Simulation summary

WC run on TiH2 (P4_2/mnm, tetragonal) (remark: doubtful: it includes the strain energy of another functional's geometry) finished: energy relative to the fluorite structure = 240.1 meV/atom